First-principles data

crystal	case	method	remark	result
gallium nitride (GaN)	Li replacing Ga (Li(Ga)), charge +1, spin 3/2, about Cs symmetry, nucleus: Ga with 4 N at 1.93 to 1.96 Å, 1.96 Å from the atom with the most spin, mean of 2 alike	HSE	a lower, rearranged state exists; the ground state is unsure	⁶⁹Ga quadrupolar coupling constant CQ 15.2 MHz; η_EFG 0.10; net spin within the atom's Voronoi cell -0.006 electrons; PAW-sphere s spin population of the atom -0.006 electrons; p-orbital spin population in the atom's PAW sphere -0.010 electrons; Nd↑ − Nd↓ in the atom's PAW sphere 0.010 electrons
c-boron nitride	N-vacancy-assisted migration of N-site As, path: the lowest for long-range travel, charge +1	r²SCAN	not checked against measurements	lowest principal component of the activation elastic dipole tensor, transition state minus the orientation average of the ground state (positive if the crystal expands) -9.2 eV; intermediate principal value of the saddle-point elastic dipole tensor relative to the orientation-averaged ground state (positive = expansive) -0.1 eV; highest principal value of the activation elastic dipole tensor (saddle point minus orientation-averaged ground state, positive for expansion) 37.4 eV
H_i defect in amorphous In-Zn oxide, cation ratio In:Zn = 1:1	mean over sites	HSE	a learned potential made the glass; not checked against measurements; leaves out levels buried in the valence band, so may be too shallow; some of its traps are shallow in r2SCAN, and may ionise in a larger cell	filled Kohn-Sham defect level relative to the conduction band minimum (charge -1, as a hydroxyl beside two trapped electrons) -0.55 eV
polar orthorhombic (Pca21) Hf0.5Zr0.5O2 with Ce on 6.25% of the cation sites	(111) film at +1% biaxial strain, one quasi-random Hf15Zr15Ce2O64 cell, uniform polarization reversal through the tetragonal structure	r2SCAN+rVV10	not checked against measurements	polarisation switching barrier 46.2 meV per formula unit; energy difference between the reversed and initial states at fixed dopant positions -0.4 meV per formula unit; Psp (half the switching charge along c) 48.9 μC/cm²; spontaneous polarization along the film normal 28.2 μC/cm²
acac-release step BHOC(CH3)(CHC(CH3)(O))* ⟶ acac* + BH* at the Ni(111) surface	acac: acetylacetonate	harmonic transition-state theory on r2SCAN+rVV10//rev-vdW-DF2	the same calculation in rev-vdW-DF2 missed its lab check on barriers	log10 of the forward rate coefficient in s⁻¹ at 200 °C 1.4; log10 of the forward rate coefficient in s⁻¹ at 300 °C 3.5; log10 of the forward rate coefficient in s⁻¹ at 400 °C 5.0; base-10 logarithm of the per-site reverse rate constant in s⁻¹ at 300 °C and unit coverages 7.1
H-loss channel forming Fe(CO)2⁻ in DEA to gaseous FeH(CO)2	-	CCSD(T)//ωB97X-D3(BJ)	not checked against measurements; a ground state's spin is unsure	0 K thermochemical limit for the reaction 1.38 eV
gas-phase reaction Rh(C5Me5)(CO)2 → Rh(C5Me5)(CO) + CO	-	r2SCAN-D4//PBE0-D3(BJ)	not checked against measurements; the program warned about an electronic state; a ground state's spin is unsure	bond dissociation enthalpy at 298 K 247.2 kJ mol⁻¹
the reaction Cu(hfac)(vtms)(g) + 3 [Al(CH3)2Cl]2(g) → CuAl2(s) + Al(hfac)(CH3)2(g) + 3 Al(CH3)Cl2(g) + vtms(g) + 7/3 CH3CCH(g) + 35/6 H2(g)	hfac: hexafluoroacetylacetonate, vtms: vinyltrimethylsilane, SiC5H12	r2SCAN+rVV10//rev-vdW-DF2	this method missed its lab check, putting depositions too far uphill	ZPE-uncorrected reaction energy (electronic energies only) 9.64 eV; Gibbs free energy change at 200 °C for gaseous reactants and products each at 1 bar 2.62 eV; Gibbs free energy change at 300 °C for gaseous reactants and products each at 1 bar 1.41 eV; Gibbs free energy change at 400 °C for gaseous reactants and products each at 1 bar 0.20 eV
manganese atom in place of aluminum at the Σ5 [001](210) symmetric tilt grain boundary in L12 Al3Sc	one solute atom per 1.12 nm²	RPBE	not checked against measurements	Rice-Wang change in work of separation per solute atom, solute left in its as-cleaved position (negative if embrittling) 1.23 eV
Re_W with an adjacent Se vacancy in freestanding single-layer 2H-WSe2	-	HSE	such sites, shapes and spins missed their lab check	overall spin moment when the charge is -1 0.0 μ_B; nearest-neighbor Re–Se distance in charge state -1 2.46 Å; atomic charge of Re by Bader partitioning, total charge -1 0.51 e
amorphous SiO2 surface with an OH density of 4.1 nm⁻²	reaction O-[C2H6ClSi]* + Ru(EtCp)2 → O-Ru(EtCp)* + [C2H6ClSi]EtCp (Ru(EtCp)2 = bis(ethylcyclopentadienyl)ruthenium) at a full inhibitor layer of dichlorodimethylsilane (bound by SiMe2Cl2 + H* → SiC2H6Cl* + HCl; 2.8 per nm²), less one molecule per cell,, 1.45 nm² cell	optB88-vdW//r2SCAN+rVV10	not checked against measurements; from a constrained structure, not a true saddle; one patch of a glass that a learned potential made; the slab has a lower form	apparent barrier (transition state vs. separated reactants) 1.79 eV; ΔE‡ (from the adsorbed state) 2.94 eV
bare (-111) surface of monoclinic HfO2	1.31 nm² cell	HSE06-D3(BJ)//r2SCAN+rVV10	-	valence band edge of the slab, referenced to the vacuum level -7.54 eV; conduction band minimum of the slab relative to vacuum -1.87 eV
amorphous In-Zn oxide (In:Zn = 5:1)	O atom (bonded to 3 In; 2.94 Å from the defect) at interstitial H (charge -1; as a hydroxyl; nearest metals In at 2.5 Å, In at 2.6 Å, In at 2.6 Å, In at 2.7 Å and In at 3.0 Å)	r²SCAN	not checked against measurements; a learned potential made the glass; it may ionize in a larger cell; metals trap two of the electrons, and in HSE06 such forms are almost never as stable as charge +1; includes a lasting rearrangement of the glass; without the cell's charged background, about 0.2 eV higher per unit of positive charge; with the core hole its sign may differ	initial-state O 1s core-level binding energy shift relative to the O average in the defect-free film -0.42 eV; change in the atom's initial-state O 1s binding energy on introducing the defect -0.07 eV
gas-phase dissociation MgCl(OSiMe3) → MgCl + OSiMe3	-	ωB97M-V//ωB97X-D3(BJ)	not checked against measurements	BDE(0 K) 4.96 eV
gaseous CrO2(NH2)2	name: diamidodioxochromium	ωB97M-V//ωB97X-D3(BJ)	-	Cr 3d character of the added electron's orbital in the geometry-optimised anion 63 %; O 2p character of the added electron's orbital in the geometry-optimised anion 18 %; N 2p character of the added electron's orbital in the geometry-optimised anion 12 %; proportion of the additional electron's orbital in the relaxed negative ion not described by the free atoms' occupied shells 5 %; root-mean-square (RMS) radius of the orbital occupied by the extra electron in the geometry-optimized anion 1.3 Å
gaseous W2F8S2 in the saturated vapor over solid WSF4	chain structure, space group Pca21, 8 formula units per primitive cell	r2SCAN-D4//rev-vdW-DF2	the same calculation in rev-vdW-DF2 missed its lab check on differences between like compounds; melting and decomposition are ignored	mole fraction at T(P_vap = 1 Torr) 0.0024